First-principles data

unsupported (100) nanosheet of 7 cation layers taken from cubic rock-salt MgO (Fm-3m), 3x3 cell, bare film, Be-doped at 1 Mg sites, cell area 79 Å², dopants at the surface cation sites by r2SCAN+rVV10 (remark: not checked against measurements) → mean Δ bond vector, doped vs undoped, in cation layer 1 from the dopant-side face 0.16 angstrom, mean Δ bond vector, doped vs undoped, in cation layer 2 from the dopant-side face 0.05 angstrom, mean Δ bond vector, doped vs undoped, in cation layer 3 from the dopant-side face 0.02 angstrom, mean Δ bond vector, doped vs undoped, in cation layer 4 from the dopant-side face 0.00 angstrom, mean Δ bond vector, doped vs undoped, in cation layer 5 from the dopant-side face 0.00 angstrom, mean Δ bond vector, doped vs undoped, in cation layer 6 from the dopant-side face 0.00 angstrom
threefold-coordinated Si atom with one dangling bond and three Si neighbours, near the interface between HfSiO4 and Si(001), 0.5 Å into the Si from interface 2, the lower (001) face of Si against HfSiO4, total charge 0, reaction: Si-F + H2O → Si-OH + HF by HSE06 + transition-state theory with a kT/h prefactor (remark: one path at one site in one model; an end point may not be fully relaxed; not checked against measurements) → log₁₀ of the forward reaction rate (s⁻¹) including zero-point energy at 125 °C 6.0, log₁₀ of the forward reaction rate (s⁻¹) including zero-point energy at 400 °C 9.1, log10 of the reverse-reaction rate per second with zero-point vibrational energy correction, 125 °C 4.8, log10 of the reverse-reaction rate per second with zero-point vibrational energy correction, 400 °C 8.3
surface obtained from hydroxylated MgO(111) (13.1 bridging OH per nm²) by 1.1 OH-to-Br substitutions per nm², reaction OH(surface) + HBr(g) → Br(surface) + H2O(g), 0.92 nm² slab cell by rev-vdW-DF2//r2SCAN+rVV10 (remark: not checked against measurements) → mean ΔE_rxn from zero up to this coverage -0.37 eV
an O vacancy near the interface of monoclinic HfO2(001) on amorphous SiO2, 2.2 Å into the amorphous SiO2 from interface 1, total charge 0, reaction: among the atoms of Si-Si + NH3, a step that breaks Si-Si and N-H and forms Hf-O, Hf-N, Hf-O, Si-O and Si-H by HSE06 (remark: one path at one site in one model; not checked against measurements) → initial-state energy relative to the isolated neutral site and gas-phase NH3 -0.22 eV, formation energy of the final state from the neutral site and gas-phase NH3 -2.48 eV
amorphous In-Zn-O with In:Zn = 1:2, O atom (bonded to 2 In and 2 Zn; 3.64 Å from the defect) at interstitial H (charge +1; as a hydroxyl; nearest metals In at 2.5 Å, In at 2.5 Å, In at 2.6 Å, In at 2.7 Å and In at 3.5 Å) by LAK on r2SCAN geometries (remark: such values missed their lab check; a learned potential made the glass; includes a lasting rearrangement of the glass) → ¹⁷O quadrupolar coupling constant C_Q 1.83 MHz
low quartz (SiO2), S–F complex (S_O–F_i), charge-state-specific ground-state geometry by DD-r2SCAN (remark: the supercell may bias an open shell's anisotropy; not checked against measurements) → P_min (q = 0), lowest principal value of the elastic dipole tensor Pij (P > 0 for expansion) 4.0 eV, median of the three elastic dipole tensor eigenvalues for the defect with charge 0 (positive when the crystal tends to expand) 8.5 eV, maximum eigenvalue of the elastic dipole tensor Pij for q = 0 (positive = expansive) 16.3 eV
amorphous La2Hf2O7 network, reaction La-O + HCl → La-Cl + H-O of one molecule with one La-O bond, single 2.41 Å La–O bond, a low-TS, low-product choice, attacked La linked to 6 O, leaving O linked to 1 Hf and 2 La at angles of 86° and 117° to the bond by rev-vdW-DF2 on r2SCAN+rVV10 geometries (remark: the same calculation in r2SCAN+rVV10 missed its lab check on reaction energies; a learned potential made the glass; other bonds change too; the search is unsure in glasses with a metal; the molecule falls apart with no barrier; the attacked bond doesn't fully break; the energy may include a settling of the glass) → net reaction energy E_rxn (reference: molecule in vacuum and empty glass matrix, negative values favorable) -2.03 eV
AlN(10-10) fully covered with Al-OH and N-H groups (one OH per top Al, one H per top N), Al atom (bonded to 2 C and Cl, and to O of the surface) of intact adsorbed AlMe2Cl, surface coverage 1.08 nm⁻² by r2SCAN ΔSCF on r2SCAN+rVV10 geometries (remark: not checked against measurements; the surface is metastable, as it has a lower form) → Al 2p3/2 BE shift from the vapor-phase Me2AlCl value for Al with bonds to 2 C and Cl -2.51 eV, initial-state part of the Al 2p3/2 binding-energy shift relative to Al bonded to 2 C and Cl in gas-phase AlMe2Cl -1.41 eV, screening (final-state) component of the Al 2p3/2 XPS shift relative to Al bonded to 2 C and Cl in free Me2AlCl molecules -1.10 eV
gas-phase reaction InCp + CH3CH2OH = In(CH3CH2O) + CpH by PW6B95-D3(BJ)//ωB97X-D3(BJ) (remark: the same calculation in ωB97M-V missed its lab check on activation energies; the saddle lies below the separated products) → enthalpy of activation at 298 K (singlet pathway, from separated reactants) 66.2 kJ mol⁻¹
N2H4 adsorbed on OH/H2O-terminated GaN(0001), 3 OH and 1 H2O per 4 top Ga atoms, molecular adsorption, coverage 0.95 nm⁻² by ωB97M-V//r2SCAN+rVV10 (remark: not checked against measurements; the slab has an unscreened polarization field; the surface is metastable, as it has a lower form; at best metastable, as a reacted form is lower in r2SCAN+rVV10) → energy of adsorption, negative when adsorption is favorable -0.68 eV
Ru(0001), with a quarter layer of O in hcp hollows (2×2), band of the C-C stretch of CH bonded to two C and Ru (mixed with the bend of CH bonded to two C and two Ru; bend of CH bonded to two C and Ru; the 2nd highest in wavenumber of 3 such; one mode per cell) at the reacting site after the step RuCp2 → C10H9Ru* + H* (RuCp2 dissociates at a C-H bond of a ring), 1.0 nm² per periodic cell by r2SCAN+rVV10 (remark: such values missed their lab check in r2SCAN+rVV10; the product may have lower forms) → harmonic normal-mode frequency 1330 cm^-1, harmonic freq. (deuterated, H → D) 1250 cm^-1
α-Al2O3 (R-3c, No. 167), interstitial Co (Co_i), charge state +1, 2 unpaired electrons by HSE06 → nearest-neighbor Co–O distance (6 O atoms) 2.04 angstrom, longitudinal force constant ΦL(Co–O) for the 6 O atoms nearest to Co 7.7 eV/Å², nearest-neighbor Co–Al distance (2 Al atoms) 2.18 angstrom, longitudinal force constant ΦL(Co–Al) for the 2 Al atoms nearest to Co 9.5 eV/Å²
amorphous In-Ga-Zn oxide (In:Ga:Zn = 1:3:6), Ga atom (neighbours O at 1.83, 1.85, 1.87 and 1.97 Å; nearest metal In at 3.00 Å; 5.9 Å from the defect) at an O vacancy holding one H (charge 0; as H on metal; the missing O was bonded to 4 Zn; nearest metals Zn at 1.8 Å, Zn at 2.2 Å, Zn at 2.8 Å, Zn at 2.9 Å and In at 3.4 Å) by r²SCAN (remark: a learned potential made the glass; it may ionize in a larger cell; this form is never the stable one in HSE06) → Ns↑ − Ns↓ in the atom's PAW sphere 0.004 electrons, p component of the local spin magnetization in the PAW sphere 0.003 electrons, nd↑ − nd↓ in the atom's PAW sphere 0.001 electrons
Si3Ge in the P-4m2 structure with 0.521% substitution of Si by N (1.9×10²⁰ cm⁻³), ordered alloy, periodic neutral doping, site next to 4 Si atoms, host r2SCAN lattice, single mirror plane at the site, without spin-orbit coupling by r²SCAN (remark: not checked against measurements) → energy shift on doping of the lowest component of the split valence band maximum in the majority-spin channel -0.022 eV, spectral weight of the lowest component of the split valence band maximum in the majority-spin channel 54 %, energy shift on doping of the second-lowest component of the split valence band maximum in the majority-spin channel 0.037 eV, share of the valence-band-edge spectral weight in its second-lowest split component (majority spin) 39 %
O-adsorbed Rh(111) (θ = 5.4 O/nm², initially adsorbate-free surface), removal of one surface atom as Rh(g), 0.75 nm² slab cell by rev-vdW-DF2//r2SCAN+rVV10 (remark: not checked against measurements; an upper bound; r2SCAN+rVV10's magnetism here may be an artefact) → minimum removal energy over the sites sampled, any ligands coming from the surface 7.24 eV
h-BN, O–H complex (O_N–H_i), Cs-symmetric defect with net charge +1, using measured cell parameters by r²SCAN → d(H–B) at the defect (96-atom host supercell, 1 k-point) 1.331 angstrom, O–B separation averaged over 2 neighbours of the defect's oxygen atom (96-site supercell, single-k-point sampling) 1.467 angstrom, total spin magnetic moment 1 μ_B
interstitially incorporated O2 molecule in amorphous gallium-zinc oxide (Ga:Zn molar ratio of 5:1), charge -1, as a superoxide ion, with O bonded to Ga at 2.13 Å, and O bonded to Ga at 2.04 Å, Ga at 2.18 Å by r²SCAN (remark: a learned potential made the glass) → bond distance R_O–O 1.326 angstrom, highest local vibrational mode frequency of the defect (harmonic, frozen host) 1168 cm^-1, mean Bader charge on those oxygen atoms -0.41 e
polar orthorhombic (Pca21) Hf0.25Zr0.75O2 with Ga on 6.25% of the cation sites and compensating vacancies on 1.56% of the O sites, no applied stress, random alloy modelled by one Zr23Hf7Ga2O63 SQS, single-domain, axis convention: 1 the longest axis, 3 parallel to P on the fluorite-referenced branch by HSE06 (remark: not checked against measurements) → 33 component of the piezoelectric stress tensor e -1.08 C/m2, 31 component of the piezoelectric stress tensor e -1.77 C/m2, 32 component of the piezoelectric stress tensor e -1.64 C/m2, 15 component of the piezoelectric stress tensor e -0.31 C/m2, 24 component of the piezoelectric stress tensor e 0.85 C/m2
baddeleyite-type HfO2, As-for-O substitution (As_O), 3-fold O site, q = +1, relaxed to an off-site As_i–V_O-like geometry by r²SCAN → distance r(As–Hf) to the 2nd nearest of the Hf atoms adjacent to As or to its site before relaxation 2.56 angstrom, longitudinal force constant between As and the 2nd nearest of the Hf atoms neighboring it or its starting site 8.8 eV/Å², interatomic distance from As to its 3rd nearest O among the neighbours of As and of its original site 3.09 angstrom, stretching constant k(As–O) for the 3rd nearest O among atoms neighboring As or its starting site 1.7 eV/Å², d(As–O) for the 4th closest O atom among the neighbours of As and of its initial site 3.16 angstrom, longitudinal spring constant between arsenic and its 4th nearest oxygen atom among the neighbors of its relaxed and initial positions 0.9 eV/Å²
Hf diffusion along the Σ5 (310)[001] symmetric tilt grain boundary in fcc Cu by RPBE (remark: the same calculation in r2SCAN missed its lab check; may depend on the cell's width) → migration energy of the Hf interstitial or interstitialcy along [001] 1.49 eV, migration energy of the Hf interstitial or interstitialcy along [1-30] 1.70 eV
interstitial H near the interface of Al2SiO5 on GaN(0001), 3.9 Å into the GaN from interface 1, the Ga face, (0001), of GaN against Al2SiO5, bonded to 1 N at charge +1, bonded to 3 Ga at charge -1, Fermi level at the VBM of GaN, against H2 molecules by r²SCAN (remark: one site in one model; its depth differs with its charge; not checked against measurements) → defect formation energy E_f for q = -1 4.29 eV
CoSi2 (Fm-3m, No. 225), Ir diffusion via vacancies, occupying the Co lattice site, associated with a missing Co atom by r²SCAN (remark: this method missed its lab check; an upper bound) → activation energy of diffusion at a fixed vacancy concentration 2.43 eV
bare Cu2O(111), reaction Si2Cl6 → SiCl3* + SiCl3* (dissociative adsorption; SiCl3 = trichlorosilyl), 1.24 nm² cell by r2SCAN+rVV10 (remark: other bonds change too; charges from the smooth valence density) → total Bader charge of the atoms that came from the gas (after the step, with any gaseous product gone) 0.74 e
elementary step Mo(CO)2* → Mo(CO)* + CO* over Mo/Si-terminated MoSi2(110) (tetragonal phase) by harmonic transition-state theory on rev-vdW-DF2 (remark: this method missed its lab check on barriers) → base-10 logarithm of the forward reaction rate constant in s⁻¹ at 200 °C 5.1, base-10 logarithm of the forward reaction rate constant in s⁻¹ at 300 °C 6.5, base-10 logarithm of the forward reaction rate constant in s⁻¹ at 400 °C 7.5, log10 of the reverse reaction rate per site in s⁻¹ at unit coverages and 300 °C 10.2